Computed values

Within r2SCAN, from the Fermi surface, CrB-type TaB is found to have a mean plasma frequency of 5.12 eV.